Hf6CrOsRu4 in Immm by hybrid DFT (HSE06) => density of states N(E) averaged over approximately E<sub>F</sub> ± 0.4 eV 0.178 states/eV per atom, spin polarisation in the vicinity of the Fermi level -33.00 %, maximum local spin moment 2.293 μ_B